Calculated properties

amorphous 1:4:1 indium-gallium-zinc oxide, Ga atom (bonded to 5 O; to 4 O without the defect; 3.34 Å from the defect) at an O vacancy (charge 0; the missing O was bonded to 1 In and 2 Ga; nearest metals In at 1.2 Å, Ga at 1.6 Å, Ga at 3.2 Å, Ga at 3.3 Å and Ga at 3.4 Å) | LAK on r2SCAN geometries (remark: such values missed their lab check; a learned potential made the glass; includes a lasting rearrangement of the glass) | gallium-71 quadrupolar coupling C_Q 18.7 MHz